The reaction SiH4(g) → SiH3* + H* (dissociative adsorption) at the two atoms of one dimer (bare Ge and bare Ge) on otherwise hydrogen-terminated Si(001) 2x1 surface (2.36 nm² cell) was studied in RPBE//r2SCAN+rVV10 (remark: r2SCAN+rVV10 missed its lab check on barriers), where its barrier height referenced to the adsorbed state equals 0.62 eV, its ΔE‡ measured from the infinitely separated reactants equals 0.69 eV, its activation energy of the reverse reaction equals 1.83 eV and its overall activation energy, largest rise from any state to a later one equals 0.69 eV.
The reaction PH3(g) + Cl* → PH2* + HCl(g) (exchange with a surface group; the two bonds swap partners) at a surface Si atom on Cl-terminated Si(001)-(2×1) (2.36 nm² cell) was studied in RPBE//r2SCAN+rVV10 (remark: not checked against measurements), where its barrier height referenced to the adsorbed state equals 1.65 eV, its ΔE‡ measured from the infinitely separated reactants equals 1.72 eV and its reverse barrier relative to an intermediate state equals 0.08 eV.
Within RPBE//r2SCAN+rVV10, the etch step (*N)3SiF + H2O(g) → (*N)2SiF(OH) + *NH (H2O breaking the Si-N back bond) on a-Si3N4 with 4.3 NH2/nm² and 4.3 NH/nm² (at the Si that starts bonded to F at 1.61, N at 1.74, N at 1.74 and N at 1.75 Å, whose 1.74 Å bond breaks, 1.16 nm² cell) (remark: r2SCAN+rVV10 missed its lab check on barriers; a lower path may exist; its edge-sharing tetrahedra may be unusually reactive; one patch of a glass that a learned potential made; one site of one small amorphous model; the surface is metastable, as it has a lower form) is found to have an E_act (adsorbed reactants → TS) of 2.30 eV, a transition-state energy minus the sum of the isolated reactant energies of 2.12 eV and a reverse barrier height of 2.17 eV.
Within RPBE//r2SCAN+rVV10, the reaction O-Mg(C5H5)* + NH3 → O-Mg(NH2)* + CpH (co-reactant's ligand exchange; following O-H* + MgCp2 → O-Mg(C5H5)* + CpH; the grafted Mg is bonded to one O and one OH of the surface) on SiO2(101) surface (α-cristobalite) bearing 4.9 OH/nm² as single silanols (1.63 nm² cell) (remark: r2SCAN+rVV10 missed its lab check on barriers) is found to have a barrier height referenced to the adsorbed state of 1.21 eV and a ΔE‡ measured from the infinitely separated reactants of 0.60 eV.
Within RPBE//r2SCAN+rVV10, the reaction Ru(PhEt)(Et-chd) → C16H21Ru* + H* (by C-H scission; Ru(PhEt)(Et-chd) = (1-ethyl-1,4-cyclohexadiene)(ethylbenzene)ruthenium) on clean platinum (111) surface (1.07 nm² cell) (remark: r2SCAN+rVV10 missed its lab check on barriers; crowded by its periodic images; its electronic state is in doubt; the adsorbed molecule has a nearly broken bond) is found to have a surface reaction barrier starting from the adsorbed state of 0.93 eV.
Within RPBE//r2SCAN+rVV10, the reaction SiH4(g) → SiH3* + H* (dissociative adsorption; SiH3 goes to the Al adatom and H to the N rest atom) at an adatom and the nearest rest atom (bare Al and bare N) on clean AlN(000-1)-(2×2) with Al adatoms (1.00 nm² cell) (remark: r2SCAN+rVV10 missed its lab check on barriers; a lower path may exist) is found to have a barrier height referenced to the adsorbed state of 0.15 eV, a ΔE‡ measured from the infinitely separated reactants of -0.02 eV and an activation energy of the reverse reaction of 2.30 eV.
The reaction [C5H7O2]* + Mo(PhEt)2 → [C5H7O2]Mo(PhEt)* + PhEt (Mo(PhEt)2 = bis(ethylbenzene)molybdenum) at a full inhibitor layer of acetylacetone (enol) (bound by Hacac → C5H7O2* + ½ H2; 3.4 per nm²), less one molecule per cell, on clean (100) surface of TiN (1.78 nm² cell) was studied in rev-vdW-DF2//r2SCAN+rVV10 (remark: not checked against measurements; from a constrained structure, not a true saddle; its electronic state is in doubt), where its surface reaction barrier starting from the adsorbed state equals 3.17 eV.
Within ωB97M-V//r2SCAN+rVV10, the reaction SiCl3CH3(g) → SiCl2CH3* + Cl* (dissociative adsorption; SiCl2CH3 goes to the C atom and Cl to the Si atom) at an atom of a step's edge and a top atom bonded to it (bare Si and bare C) on H-precovered 4H-SiC(000-1) surface with bilayer steps, bare only where the reaction needs open sites (2.62 nm² cell) (remark: r2SCAN+rVV10 missed its lab check on barriers) is found to have a barrier height referenced to the adsorbed state of 0.15 eV, a ΔE‡ measured from the infinitely separated reactants of -0.50 eV, an activation energy of the reverse reaction of 2.99 eV and an overall activation energy, largest rise from any state to a later one of 0.15 eV.
Within ωB97M-V//r2SCAN+rVV10, the reaction O-AlMe2* + H2O → O-AlMe(OH)* + CH4 (co-reactant's ligand exchange; following O-H* + AlMe3 → O-AlMe2* + CH4; the grafted Al is bonded to one O and one OH of the surface) on OH-terminated α-Al2O3(0001) with a bridging-OH coverage of 15.3 per nm² (1.37 nm² cell) (remark: r2SCAN+rVV10 missed its lab check on barriers) is found to have a barrier height referenced to the adsorbed state of 0.63 eV, a ΔE‡ measured from the infinitely separated reactants of -0.02 eV and an activation energy of the reverse reaction starting from the adsorbed products of 1.73 eV.
The reaction NH3(g) → NH2* + H* (dissociative adsorption) at neighbouring atoms of two dimers in one row (bare Ge and bare Ge) on clean Ge(001)-(2×1) (2.56 nm² cell) was studied in r2SCAN+rVV10 (remark: this method missed its lab check on barriers), where its barrier height referenced to the adsorbed state equals 1.28 eV, its ΔE‡ measured from the infinitely separated reactants equals 0.05 eV and its activation energy of the reverse reaction equals 0.88 eV.
Within ωB97M-V//r2SCAN+rVV10, the reaction Al(CH3)3(g) + H* → Al(CH3)2* + CH4(g) (exchange with a surface group; the molecule's C atom bonds to the surface group's H atom, and the rest of the molecule stays on the surface) at a surface P atom on H-covered 2×2 GaP(001) surface (one H on each dimer, 1.18 nm² cell) (remark: not checked against measurements) is found to have a barrier height referenced to the adsorbed state of 1.14 eV, a ΔE‡ measured from the infinitely separated reactants of 0.08 eV and an activation energy of the reverse reaction starting from the adsorbed products of 1.19 eV.
Within RPBE//r2SCAN+rVV10, the reaction C7H5O* + H2 → benzaldehyde + H* at a full inhibitor layer of benzaldehyde (bound by benzaldehyde → C7H5O* + ½ H2; 2.0 per nm²) on clean tungsten (110) surface (1.48 nm² cell) (remark: r2SCAN+rVV10 missed its lab check on layers' densities and losses; a lower path may exist) is found to have a surface reaction barrier starting from the adsorbed state of 0.78 eV, a transition-state level, with the zero of energy at the separated reactants of 0.90 eV and a greatest barrier out of a local minimum on the reaction path of 0.86 eV.
Within r2SCAN+rVV10, the reaction Mg(C5H5)2(g) → MgC5H5* + C5H5* (dissociative adsorption; MgC5H5 goes to the P atom and C5H5 to the In atom) at two bonded surface atoms (bare In and bare P) on clean InP(110) (1.47 nm² cell) (remark: this method missed its lab check on barriers; a higher saddle may lie on the way; the saddle covers only part of the step; the saddle may be that of another motion) is found to have a barrier height referenced to the adsorbed state of 0.95 eV, a ΔE‡ measured from the infinitely separated reactants of -0.24 eV, a reverse barrier (from the adsorbed state) of 0.75 eV and an overall activation energy, largest rise from any state to a later one of 0.95 eV.
The etch step *Ru + *Br → RuBr(g) (the Ru is an adatom, and takes Br from the terrace) on Ru(0001) with a terrace Br coverage of 1.0 nm⁻² (1.01 nm² cell) was studied in RPBE//r2SCAN+rVV10 (remark: not checked against measurements; a structure isn't fully relaxed), where its reaction barrier equals 0.36 eV.
The reaction CH3S* → CH3* + S* at a full inhibitor layer of methanethiol (bound by MeSH → CH3S* + ½ H2; 7.8 per nm²) on clean molybdenum (110) surface (1.54 nm² cell) was studied in r2SCAN+rVV10 (remark: this method missed its lab check on layers' densities and losses), where its energy barrier equals 0.72 eV.
The reaction O-H* + HfCp(OMe)3 → O-Hf(OMe)3* + CpH (HfCp(OMe)3 = (cyclopentadienyl)trimethoxohafnium) on Cu2O(100) with bridging OH at an areal density of 5.6/nm², standing in for copper's native oxide (1.43 nm² cell) was studied in r2SCAN+rVV10 (remark: this method missed its lab check on barriers), where its surface reaction barrier starting from the adsorbed state equals 0.92 eV and its transition-state level, with the zero of energy at the separated reactants equals -0.45 eV.